Simulation summary

r2SCAN gives Y3CuSnS7 in P63 a bulk over shear modulus of 2.09, a longitudinal sound speed of 4.91 km/s, a transverse sound speed of 2.65 km/s, a mean sound speed of 2.96 km/s, a Debye temperature of 317 K and a minimum lattice thermal conductivity of 0.74 W/(m K). r2SCAN predicts that Mo2Fe3Si in P63/mmc (remark: metallic, and in good metals electrons carry most of the heat) has a bulk over shear modulus of 1.76, a longitudinal sound speed of 6.73 km/s, a transverse sound speed of 3.83 km/s, a mean sound speed of 4.26 km/s, a Debye temperature of 543 K and a minimum lattice thermal conductivity of 1.5 W/(m K). r2SCAN+rVV10 predicts that RbKSbF5 in Cmcm has a bulk over shear modulus of 1.87, a longitudinal sound speed of 3.47 km/s, a transverse sound speed of 1.94 km/s, a mean sound speed of 2.16 km/s, a Debye temperature of 250 K and a minimum lattice thermal conductivity of 0.62 W/(m K). r2SCAN gives Ca3Ag2Zn2P4 in P-3m1 a bulk over shear modulus of 1.72, a longitudinal sound speed of 5.32 km/s, a transverse sound speed of 3.04 km/s, a mean sound speed of 3.38 km/s, a Debye temperature of 369 K and a minimum lattice thermal conductivity of 0.85 W/(m K). r2SCAN gives Sr4CaAu2O8 in I4/mmm a bulk over shear modulus of 3.44, a longitudinal sound speed of 4.55 km/s, a transverse sound speed of 2.08 km/s, a mean sound speed of 2.35 km/s, a Debye temperature of 285 K and a minimum lattice thermal conductivity of 0.81 W/(m K). r2SCAN predicts that SrSnV2O8 in C2/c has a bulk over shear modulus of 1.84, a longitudinal sound speed of 5.12 km/s, a transverse sound speed of 2.88 km/s, a mean sound speed of 3.20 km/s, a Debye temperature of 388 K and a minimum lattice thermal conductivity of 1.0 W/(m K). r2SCAN+rVV10 predicts that K4P2S6 in P21/c has a bulk over shear modulus of 1.78, a longitudinal sound speed of 3.83 km/s, a transverse sound speed of 2.17 km/s, a mean sound speed of 2.42 km/s, a Debye temperature of 240 K and a minimum lattice thermal conductivity of 0.51 W/(m K). r2SCAN gives Ba3Cu2Zn2P4 in P-3m1 a bulk over shear modulus of 1.55, a longitudinal sound speed of 4.75 km/s, a transverse sound speed of 2.80 km/s, a mean sound speed of 3.10 km/s, a Debye temperature of 326 K and a minimum lattice thermal conductivity of 0.72 W/(m K).